Computed values

## Sc$_{6}$P$_{2}$As$_{3}$Sb (#2), Si at the As position (site 1 of 2), sublattice concentration 1/9
r²SCAN results
a: 3.875 Å
b: 7.796 Å
lattice constant c: 8.677 Å
avg. dopant–NN distance (6 neighbors): 2.698 Å
atomic volume change ΔΩ/Ω$_{0}$: 0.010 %

## KNaCdPbS$_{4}$ (#5)
MS2 results
median energy of optical transitions: 5.404 eV

## BeCd$_{3}$S$_{4}$ (#215), As at the S position, sublattice concentration 1/16
r²SCAN results
a: 5.631 Å
mean shortest interatomic distance from the doping site: 2.250 Å
atomic volume change ΔΩ/Ω$_{0}$: 0.834 %

## Ti$_{8}$GaC$_{4}$ (#87)
r²SCAN results
heat of formation: -0.80 eV per atom